Calculated properties

| Compound | Symmetry | System | Theory | Remark | Result |
|---|---|---|---|---|---|
| Pd5CdP | P4/mmm | r2SCAN structure | DFT (r2SCAN) | - | ⟨vF⟩ 6.75 ×10⁵ m/s |
| vapor-phase ligand metathesis of VOCl3 with Zn(C2H5)2 giving VO(C2H5)Cl2 and Zn(C2H5)Cl | - | - | r2SCAN-D4//ωB97X-D3(BJ) | not checked against measurements | enthalpy barrier at 298 K with respect to the free reactants on the singlet potential energy surface 3.0 kJ/mol |
| reaction TaO2I(g) + e⁻ → TaOI(g) + O⁻(g) | - | - | ωB97M-V//ωB97X-D3(BJ) | not checked against measurements; a ground state's spin is unsure | thermochemical threshold at 0 K 5.47 eV |
| bare TiN(100) | - | tricarbonyl(trimethylenemethane)ruthenium adsorbed on a full inhibitor layer of trichloro(propyl)silane (bound by Si(nPr)Cl3 → SiC3H7Cl2* + Cl*; 1.7 per nm²), 1.78 nm² cell | transition-state theory on optB88-vdW//r2SCAN+rVV10 | not checked against measurements; with estimated vibrations | Arrhenius Ea for molecular desorption at 250 °C 1.21 eV; log10 of the first-order rate constant for molecular desorption in s⁻¹ at 150 °C 5.0; log10 of the first-order rate constant for molecular desorption in s⁻¹ at 250 °C 7.7; log10 of the first-order rate constant for molecular desorption in s⁻¹ at 350 °C 9.6 |
| Sc(Hf) substitutional point defect at the 180° domain wall with (100) wall plane in FE orthorhombic Pca2_1 HfO2 | - | with the tetragonal pattern kept and the polar layers in register, charge -1, defect at (0, 0, 0) of the non-polar parent's cell, one defect per 51 Å² of wall | HSE06 on r2SCAN+rVV10 geometries | not checked against measurements; uncorrected for its images' field, which can attract the wall | magnitude of ΔE between the domains on either side of the wall 0.003 eV |
| a free-standing (111) film of 5 cation layers cut from polar orthorhombic (Pca21) Hf0.5Zr0.5O2 | - | polar axis c, Hf and Zr in alternate planes, with 1 H2O taken up on each face per 45 Å² cell | r2SCAN+rVV10 | not checked against measurements | eff. coordination no., cation layer 1 from the positive-polarization side 5.9; eff. coordination no., cation layer 2 from the positive-polarization side 6.7; eff. coordination no., cation layer 3 from the positive-polarization side 6.6; eff. coordination no., cation layer 4 from the positive-polarization side 6.5; eff. coordination no., cation layer 5 from the positive-polarization side 6.0 |
| amorphous oxide of In and Ga in the atomic ratio 3:1 | - | In atom (bonded to 6 O; 2.82 Å from the defect) at an O vacancy holding one H (charge -1; as H on metal; the missing O was bonded to 4 In; nearest metals Ga at 1.6 Å, In at 2.2 Å, In at 2.3 Å, In at 2.6 Å and In at 3.7 Å) | LAK on r2SCAN geometries | such values missed their lab check, which had only other elements; a learned potential made the glass; it may ionize in a larger cell; metals trap two of the electrons, and in HSE06 such forms are almost never as stable as charge +1 | ¹¹⁵In NQCC (C_Q) 132 MHz |
| a-InGaZnO (In:Ga:Zn = 2:1:1) | - | In atom (bonded to 4 O; 2.60 Å from the defect) at interstitial H (charge +1; as a hydroxyl; nearest metals In at 2.6 Å, In at 2.8 Å, In at 2.8 Å, In at 3.0 Å and Ga at 3.1 Å) | DFT (r2SCAN) | such values missed their lab check, which had only other elements; a learned potential made the glass | ¹¹⁵In NQCC (C_Q) 186 MHz; ηQ 0.87 |
| α-quartz SiO2(10-10) with 7.6 vicinal silanols per nm² | - | reaction O-H* + SiMe3(NMe2) → O-SiMe3* + HNMe2 (first ligand exchange), 1.31 nm² cell | rev-vdW-DF2//r2SCAN+rVV10 | not checked against measurements; other bonds change too | reaction energy from separated reactants to separated products -0.67 eV; energy of reaction from isolated reactants to adsorbed products, before any product desorbs -1.68 eV; energy of desorption of the gaseous product 1.02 eV |
| anatase titanium dioxide | I41/amd | lithium replacing titanium | hybrid DFT (HSE06) | this charge state isn't settled | nearest-neighbour Li–O distance, charge state +2 1.78 Å; off-centre displacement of the Li atom at charge +2 0.51 Å; nearest-neighbour Li–O distance, charge state +1 1.77 Å; off-centre displacement of the Li atom at charge +1 0.49 Å; nearest-neighbour Li–O distance, charge state 0 1.85 Å; off-centre displacement of the Li atom at charge 0 0.52 Å |
| low-density amorphous InGaZnO4 (5.53 g/cm³) | - | O atom (bonded to 2 In, 1 Ga and 1 Zn; 3.58 Å from the defect) at interstitial H (charge -1; as a hydroxyl; nearest metals Zn at 2.4 Å, Ga at 2.5 Å, In at 2.5 Å, In at 2.8 Å and Ga at 3.2 Å) | LAK on r2SCAN geometries | such values missed their lab check; a learned potential made the glass; metals trap two of the electrons, and in HSE06 such forms are almost never as stable as charge +1; includes a lasting rearrangement of the glass; the sign means little, as η is near 1 | ¹⁷O C_Q -2.00 MHz |
| free pair of neutral calcium and cobalt atoms | - | lowest electronic state found, head-on collision, by centre-of-mass energy | scalar-relativistic LDA | not checked against measurements | r_min(E = 1 eV) 1.458 Å; r_min(E = 3 eV) 1.396 Å; r_min(E = 10 eV) 1.272 Å; r_min(E = 30 eV) 1.107 Å; r_min(E = 100 eV) 0.885 Å; r_min(E = 300 eV) 0.690 Å |
| boron interstitial in the subsurface region of C54-TiSi2(111) (Si-terminated) | - | axes a < b < c, 1.5 B atoms/nm², most stable site up to 2.15 Å deep | r2SCAN+rVV10 on rescaled rev-vdW-DF2 geometries | the same calculation in rev-vdW-DF2 missed its lab check on pure metals; the clean surface is partly reconstructed | energy of absorption per B atom from BH3 gas with release of 3/2 H2 gas (negative if exothermic) -0.50 eV; energy relative to adsorbed B 0.11 eV |
| a-InGaZnO (In:Ga:Zn = 3:1:1) | - | In atom (bonded to 5 O; 3.15 Å from the defect) at interstitial H (charge +1; as a hydroxyl; nearest metals In at 2.6 Å, In at 2.6 Å, In at 2.8 Å, In at 2.9 Å and In at 3.1 Å) | DFT (r2SCAN) | such values missed their lab check, which had only other elements; a learned potential made the glass | ¹¹⁵In NQCC (C_Q) -312 MHz; ηQ 0.46 |
| pristine NiSi(010) in the Pnma setting with b as the smallest lattice parameter | - | C atom (bonded to 2 H, N and C) of intact adsorbed HNEtMe, coverage 0.89 per nm² | r2SCAN+rVV10 | the thin slab distorts; the surface is metastable, as it has a lower form | carbon–hydrogen bond length 1.09 Å; carbon–nitrogen bond length 1.50 Å; bonded C–C distance 1.51 Å; vertical offset Δz from the highest non-H atom of the pre-adsorption surface 2.4 Å |
| Al(acac)(CH3)2 on the Al/Sc-terminated Al3Sc(111) surface | - | acac: acetylacetonate | rev-vdW-DF2 | - | shortest bond between an Al atom of the adsorbate and an Al atom of the surface 2.75 Å; d(Al_ads–Sc_surf), shortest 3.03 Å; d(C_ads–Sc_surf), shortest 2.71 Å; d(H_ads–Sc_surf), shortest 2.25 Å; d(O_ads–Al_surf), shortest 1.91 Å; d(O_ads–Sc_surf), shortest 2.12 Å |